DFT results

crystal, symmetry, theory, shear modulus (Hill average) [GPa], Young's modulus (Hill average) [GPa], Poisson's ratio (Hill average), Vickers hardness (empirical estimate) [GPa], longitudinal speed of sound in a polycrystal [km/s], transverse speed of sound in a polycrystal [km/s]
Si3Ge5, P-43m, DFT-r2SCAN, 61.60, 147.7, 0.199, 9.301, 6.183, 3.790